First-principles data

Si: the Si(001) surface with 2 F and 1 Si added, structure ead806 | PBEsol | energy relative to the starting structure: -2.60 eV